Simulation summary

When NaAgRuF6 (space group P-31c) is calculated with r²SCAN, the energy above hull is 16 meV/atom, the cohesive energy is 3.81 eV/atom and the density is 4.38 g/cm³. We ran r²SCAN on Au4SnBi (space group F-43m, #216) and found that its electrons per atom (filled shells, Bi 6s) is 2.0, its band centre from the Fermi level (filled shells, Bi 6s) is -10.85 eV, its electrons per atom (filled shells, Bi 6p) is 3.1 and its band centre from the Fermi level (filled shells, Bi 6p) is -3.26 eV.